Calculations on hexagonal Li2NbVS4 (lithium niobium vanadium sulfide) (P-6m2, hexagonal) with DFT (LDA) yield a formation enthalpy of -1.45 eV/atom.
With DFT (LDA), we obtain for tetragonal Hf4Mn intermetallic (I4/m, tetragonal) a computed E_gap of 0.00 eV.
With DFT-PBEsol, we obtain for hexagonal CoAl6Ge2 (cobalt aluminum germanide) (P-62m, hexagonal) (P-62m ordering, 42% unlike pairs) (remark: doubtful: a label or description may not fit the structure that was computed) a relative energy vs. the P-62m ordering with 50% heteroatomic pairs of 153.8 meV atom⁻¹.
Calculations on orthorhombic InWN3 (indium tungsten nitride) (Pmc21, orthorhombic) (+3% biaxial strain parallel to (001)) with DFT-PBEsol yield a lattice strain Δd/d_0 of the (001) planes of -3.003 %.
With hybrid DFT (HSE06), we obtain for monoclinic Cu4CdAl intermetallic (C2/m, monoclinic) (in the Cu4ZnAl lattice) an electronic density of states near the Fermi level (within about 0.2 eV) of 0.212 states/eV per atom.
With WC, we obtain for orthorhombic H3GaNF3 (Aem2, orthorhombic) (+2.25% biaxial strain in (010), no Poisson relaxation) a strain energy of 3.121 meV atom⁻¹ and an average in-plane stress (σ_xx + σ_yy)/2 (tensile > 0) of 2.286 GPa.
With hybrid DFT (HSE06), we obtain for tetragonal Ba3CaAg4Se2Te2F4 (I4mm, tetragonal) (+0.8% biaxial strain parallel to (001)) a computed E_gap of 1.94 eV.
Calculations on tetragonal Y2TeO6 (I-42m, tetragonal) with DFT (LDA) (remark: doubtful: it includes the strain energy of another functional's geometry) yield a formation enthalpy of -2.68 eV/atom.
Calculations on rhombohedral cadmium hafnate (R-3, rhombohedral) with hybrid DFT (HSE06) yield a computed E_gap of 4.65 eV.
With BEEF-vdW, we obtain for SrHg2Ga2 (P4/nmm) an electronic density of states near the Fermi level (within about 0.2 eV) of 0.377 states/eV per atom.
Calculations on ThCr2Si2-type BaPd2As2 (3 GPa) with PET-OMat-S (machine-learned potential) yield an average volume per atom of 20.8 Å^3/atom.
With SCAN+rVV10, we obtain for cubic aluminium monoselenide (Fm-3m, cubic) a formation enthalpy of -0.44 eV/atom.
Calculations on tetragonal Sn4PbSe5 (tin lead selenide) (I4/m, tetragonal) (-1.2% strain applied along the [100] axis) with DFT-PBEsol yield a computed E_gap of 0.00 eV.
With hybrid DFT (HSE06), we obtain for trigonal KHgTlCl6 (potassium mercury thallium chloride) (P312, trigonal) a computed E_gap of 3.32 eV.
With r2SCAN+rVV10, we obtain for monoclinic LaNiAl intermetallic (C2/m, monoclinic) (+1.12% [010]/[100] shear strain) an electronic density of states near the Fermi level (within about 0.2 eV) of 0.446 states/eV per atom, a strain energy of 0.452 meV atom⁻¹ and a shear stress of 0.627 GPa.
Calculations on orthorhombic Ti4PdCu intermetallic (Cmmm, orthorhombic) with vdW-DF2 yield an average volume per atom of 16.8 Å^3/atom.
With r2SCAN+rVV10, we obtain for orthorhombic InB3N2Sb2 (Pmm2, orthorhombic) an average volume per atom of 16.9 Å^3/atom.
Calculations on infinite-layer nickelate GdNiO2 with HSEsol yield a computed E_gap of 0.00 eV.
Calculations on triclinic C18H10Cl2O2S2 (P-1, triclinic) with HSE06+D3(BJ) (remark: doubtful) yield a CBM effective mass of 5.01 m_0.
Calculations on tetragonal K4WO5 (potassium tungsten oxide) (I4, tetragonal) (+1% biaxial strain parallel to (110)) with DFT (r2SCAN) yield a CBM effective mass of 0.76 m_0.
Calculations on tetragonal Ni3Mg intermetallic (I4/mmm, tetragonal) with DFT-PBEsol (remark: doubtful: the average over energy may be far from the value at the Fermi level itself, and can even change the other way) yield an electronic density of states near the Fermi level (within about 0.2 eV) of 1.236 states/eV per atom.
Calculations on tetragonal Ga2Se2Te (I41md, tetragonal) (+1.5% biaxial strain in (001), no Poisson relaxation) with SOGGA yield a hole conductivity effective mass (directional harmonic mean) of 0.385 m_0, a strain energy of 2.130 meV atom⁻¹ and an average in-plane stress (σ_xx + σ_yy)/2 (tensile > 0) of 0.936 GPa.
With DFT (r2SCAN), we obtain for tetragonal MnPd5Sb (manganese palladium antimonide) (P4/mmm, tetragonal) (remark: without LO-TO splitting) a highest optical phonon frequency at Γ of 217 cm⁻¹.
With rev-vdW-DF2, we obtain for rhombohedral Ti4MnSe8 (titanium manganese selenide) (R-3m, rhombohedral) an electronic density of states near the Fermi level (within about 0.4 eV) of 0.552 states/eV per atom, a spin polarization P close to the Fermi level of 2.75 % and a maximum site-projected spin moment of 3.944 Bohr magnetons.
Calculations on rhombohedral Sr4RhAg3 intermetallic (R-3m, rhombohedral) with PET-MAD-S 1.6 (machine-learned potential) yield an average volume per atom of 27.5 Å^3/atom.
Calculations on monoclinic ordered In0.625Ga0.375As (Pm, monoclinic) with SCAN+rVV10 (remark: doubtful: it includes the strain energy of another functional's geometry) yield a formation enthalpy of -0.29 eV/atom.
Calculations on Cr4Cu2CN (Pmm2) with MS1 (remark: doubtful) yield an electronic density of states near the Fermi level (within about 0.2 eV) of 0.553 states/eV per atom, a spin polarization P close to the Fermi level of 23.15 % and a maximum site-projected spin moment of 2.518 Bohr magnetons.
Calculations on GeC2As4 (Pn-3m) with DFT-PBEsol yield an average volume per atom of 73.7 Å^3/atom.
With DFT-PBEsol, we obtain for hexagonal BaAu2 intermetallic (P6/mmm, hexagonal) (in the BaGe2 lattice) (remark: doubtful) a mean carrier speed at the Fermi energy of 5.206 10⁵ m/s.
Calculations on TaV2Ni6Hg3 (Cmmm) with DFT-PBEsol (remark: without LO-TO splitting) yield a highest optical phonon frequency at Γ of 285 cm⁻¹.
With DFT (r2SCAN), we obtain for ZrTiVN3 (P3m1) a lattice parameter along the a axis of 3.068 angstrom, a lattice parameter c of 7.420 angstrom, a mass density of 6.371 g/cm3 and an avg. NN distance r_NN of 2.136 angstrom.
With hybrid DFT (HSE06), we obtain for tetragonal Ti3MoCo2Cu2 intermetallic (P4mm, tetragonal) an electronic density of states near the Fermi level (within about 0.2 eV) of 0.236 states/eV per atom, a Voigt–Reuss–Hill shear modulus of 85.68 GPa, a polycrystalline Young's modulus (Hill) of 221.9 GPa, a c11 of 324.2 GPa, a c12 of 91.34 GPa and a c13 of 141.2 GPa.